First-principles data

## vacuum-separated Hf0.5Zr0.5O2 (112) slab containing 8 cation planes and constructed from the tetragonal structure (space group P42/nmc), Miller indices referred to a 3.6 × 3.6 × 5.2 Å cell, alternating Hf and Zr planes, under -1.5% biaxial strain, clean surfaces
r2SCAN+rVV10 results
remark: not checked against measurements
interlayer spacing between cation layers 7 and 8 (numbered from the surface with the higher vacuum level): 1.583 Å